Computed values

When H2 adsorbed on Mo(110) precovered with 1.7 PhMe per nm² (1.75 nm² cell) is calculated with rev-vdW-DF2 (remark: the search may have missed a lower arrangement of the layer), the d(H_ads–Mo_surf), shortest is 1.90 angstrom and the r(H–H) within the adsorbate is 0.88 angstrom.